Simulation summary

crystal, case, method, remark, initial-state O 1s core-level binding energy shift relative to the O average in the defect-free film [eV], initial-state chemical shift of the O 1s XPS binding energy from the same atom's defect-free value [eV]
amorphous Ga2O3, "O atom (bonded to 3 Ga; to 2 Ga without the defect; 3.27 Å from the defect) at an O vacancy holding two H (charge 0; as two H on metals; the missing O was bonded to 3 Ga; nearest metals Ga at 1.6 Å, Ga at 2.0 Å, Ga at 2.1 Å, Ga at 3.0 Å and Ga at 3.6 Å)", DFT (r2SCAN), not checked against measurements; a learned potential made the glass; with the core hole its sign may differ, -0.61, 0.13
a-In–Ga–Zn–O with cation ratio In:Ga:Zn = 2:3:1, "O atom (bonded to 3 Ga; 3.72 Å from the defect) at interstitial H (charge +1; as a hydroxyl; nearest metals Ga at 2.4 Å, Ga at 2.6 Å, In at 2.7 Å, Ga at 2.8 Å and Ga at 3.0 Å)", DFT (r2SCAN), "not checked against measurements; a learned potential made the glass; without the cell's charged background, about 0.2 eV higher per unit of positive charge; with the core hole its sign may differ", 0.24, 0.07
amorphous In-Ga-Zn oxide (In:Ga:Zn = 3:2:1), "O atom (bonded to 3 In; 3.18 Å from the defect) at an O vacancy (charge 0; the missing O was bonded to 2 In, 1 Ga and 1 Zn; nearest metals In at 1.7 Å, Ga at 1.8 Å, Zn at 2.2 Å, In at 2.4 Å and In at 3.4 Å)", DFT (r2SCAN), not checked against measurements; a learned potential made the glass; with the core hole its sign may differ, 0.04, 0.07
amorphous In-Ga mixed oxide with a molar In-to-Ga ratio of 1:5, "O atom (bonded to 1 In and 2 Ga; 2.81 Å from the defect) at an O vacancy with one H 3.0 Å away (charge -1; as H on metal; the missing O was bonded to 3 Ga; the metals nearest to the vacant site are Ga at 1.4 Å, Ga at 1.7 Å, Ga at 2.2 Å, Ga at 3.5 Å and Ga at 3.5 Å)", DFT (r2SCAN), "not checked against measurements; a learned potential made the glass; metals trap two of the electrons, and in HSE06 such forms are almost never as stable as charge +1; includes a lasting rearrangement of the glass; without the cell's charged background, about 0.2 eV higher per unit of positive charge; with the core hole its sign may differ", 0.26, -0.17
amorphous Ga-Zn mixed oxide with a molar Ga-to-Zn ratio of 2:1, "O atom (bonded to 2 Ga and 1 Zn; 3.63 Å from the defect) at an O vacancy holding one H (charge -1; as H on metal; the missing O was bonded to 2 Ga and 1 Zn; nearest metals Ga at 1.8 Å, Ga at 1.9 Å, Ga at 3.1 Å, Ga at 3.1 Å and Zn at 3.3 Å)", DFT (r2SCAN), "not checked against measurements; a learned potential made the glass; metals trap two of the electrons; without the cell's charged background, about 0.2 eV higher per unit of positive charge; with the core hole its sign may differ", -0.01, -0.19
amorphous In-Zn oxide (In:Zn = 1:2), "O atom (bonded to 3 In and 1 Zn; 3.62 Å from the defect) at an O vacancy (charge +2; the missing O was bonded to 2 In and 2 Zn; nearest metals Zn at 1.9 Å, In at 1.9 Å, Zn at 2.0 Å, In at 2.5 Å and Zn at 3.0 Å)", DFT (r2SCAN), "not checked against measurements; a learned potential made the glass; without the cell's charged background, about 0.2 eV higher per unit of positive charge; with the core hole its sign may differ", 0.06, 0.01
amorphous Ga-Zn mixed oxide with a molar Ga-to-Zn ratio of 1:1, "O atom (bonded to 2 Ga and 1 Zn; 2.55 Å from the defect) at interstitial H (charge +1; as a hydroxyl; nearest metals Ga at 2.3 Å, Ga at 2.3 Å, Zn at 2.4 Å, Ga at 2.7 Å and Zn at 3.0 Å)", DFT (r2SCAN), "not checked against measurements; a learned potential made the glass; includes a lasting rearrangement of the glass; without the cell's charged background, about 0.2 eV higher per unit of positive charge; with the core hole its sign may differ", -0.07, 0.37
amorphous In-Zn oxide (In:Zn = 2:1), "O atom (neighbours In at 2.04 Å (which has 4 O), In at 2.11 Å (5 O), In at 2.30 Å (5 O), In at 2.35 Å (6 O); 2.62 Å from the defect) at an O vacancy holding one H (charge +1; as H on metal; the missing O was bonded to 3 In and 1 Zn; nearest metals In at 1.9 Å, In at 2.3 Å, In at 2.3 Å, Zn at 2.7 Å and In at 3.3 Å)", DFT (r2SCAN), "not checked against measurements; a learned potential made the glass; without the cell's charged background, about 0.2 eV higher per unit of positive charge; with the core hole its sign may differ", 0.21, 0.30
a-In–Ga–Zn–O with cation ratio In:Ga:Zn = 1:2:1, "O atom (bonded to 2 Ga and 1 Zn; 3.98 Å from the defect) at interstitial H (charge +1; as a hydroxyl; nearest metals Ga at 2.4 Å, Zn at 2.6 Å, Ga at 2.7 Å, Ga at 3.3 Å and In at 3.4 Å)", DFT (r2SCAN), "not checked against measurements; a learned potential made the glass; without the cell's charged background, about 0.2 eV higher per unit of positive charge; with the core hole its sign may differ", -0.01, -0.01
amorphous In-Ga mixed oxide with a molar In-to-Ga ratio of 3:1, "O atom (bonded to 3 In; 3.64 Å from the defect) at interstitial H (charge +1; as a hydroxyl; nearest metals In at 2.5 Å, In at 2.7 Å, In at 2.9 Å, In at 3.2 Å and In at 3.3 Å)", DFT (r2SCAN), "not checked against measurements; a learned potential made the glass; without the cell's charged background, about 0.2 eV higher per unit of positive charge; with the core hole its sign may differ", -0.27, 0.02
amorphous In-Ga mixed oxide with a molar In-to-Ga ratio of 1:1, "O atom (bonded to 3 Ga; 3.05 Å from the defect) at an O vacancy with one H 2.6 Å away (charge -1; as H on metal; the missing O was bonded to 2 In and 1 Ga; the metals nearest to the vacant site are Ga at 1.6 Å, In at 1.9 Å, In at 2.0 Å, Ga at 3.6 Å and In at 3.7 Å)", DFT (r2SCAN), "not checked against measurements; a learned potential made the glass; metals trap two of the electrons, and in HSE06 such forms are almost never as stable as charge +1; without the cell's charged background, about 0.2 eV higher per unit of positive charge; with the core hole its sign may differ", -0.09, -0.24
amorphous In-Ga mixed oxide with a molar In-to-Ga ratio of 2:1, "O atom (bonded to 2 In and 1 Ga; 3.39 Å from the defect) at interstitial H (charge -1; as a hydroxyl; nearest metals Ga at 2.4 Å, In at 2.6 Å, Ga at 2.8 Å, In at 3.0 Å and In at 3.1 Å)", DFT (r2SCAN), "not checked against measurements; a learned potential made the glass; metals trap two of the electrons, and in HSE06 such forms are almost never as stable as charge +1; without the cell's charged background, about 0.2 eV higher per unit of positive charge; with the core hole its sign may differ", -0.39, -0.24
amorphous In-Zn mixed oxide with a molar In-to-Zn ratio of 5:1, "O atom (bonded to 3 In; to 4 In without the defect; 2.92 Å from the defect) at an O vacancy (charge +2; the missing O was bonded to 3 In; nearest metals In at 2.3 Å, In at 2.5 Å, In at 3.2 Å, In at 3.6 Å and In at 3.7 Å)", DFT (r2SCAN), "not checked against measurements; a learned potential made the glass; includes a lasting rearrangement of the glass; without the cell's charged background, about 0.2 eV higher per unit of positive charge; with the core hole its sign may differ", -0.15, -0.29
amorphous In-Ga-Zn oxide (In:Ga:Zn = 1:4:1), "O atom (bonded to 2 Ga and 1 Zn; to 3 Ga and 1 Zn without the defect; 3.08 Å from the defect) at interstitial H (charge -1; as a hydroxyl; nearest metals Ga at 2.2 Å, Ga at 2.7 Å, Ga at 2.7 Å, Ga at 2.8 Å and In at 3.0 Å)", DFT (r2SCAN), "not checked against measurements; a learned potential made the glass; metals trap two of the electrons, and in HSE06 such forms are almost never as stable as charge +1; includes a lasting rearrangement of the glass; without the cell's charged background, about 0.2 eV higher per unit of positive charge; with the core hole its sign may differ", 0.31, -0.02
amorphous Ga-Zn mixed oxide with a molar Ga-to-Zn ratio of 5:1, "O atom (bonded to 2 Ga and 1 Zn; 3.43 Å from the defect) at interstitial H (charge -1; as a hydroxyl; nearest metals Ga at 2.2 Å, Zn at 2.5 Å, Ga at 2.5 Å, Ga at 2.7 Å and Ga at 3.1 Å)", DFT (r2SCAN), "not checked against measurements; a learned potential made the glass; metals trap two of the electrons; includes a lasting rearrangement of the glass; without the cell's charged background, about 0.2 eV higher per unit of positive charge; with the core hole its sign may differ", -0.07, -0.07
amorphous In-Ga mixed oxide with a molar In-to-Ga ratio of 1:2, "O atom (bonded to 3 In and 1 Ga; 3.24 Å from the defect) at an O vacancy holding one H (charge +1; as H on metal; the missing O was bonded to 1 In and 2 Ga; nearest metals Ga at 1.7 Å, In at 2.2 Å, Ga at 2.4 Å, In at 3.2 Å and Ga at 3.6 Å)", DFT (r2SCAN), "not checked against measurements; a learned potential made the glass; without the cell's charged background, about 0.2 eV higher per unit of positive charge; with the core hole its sign may differ", 0.88, 0.14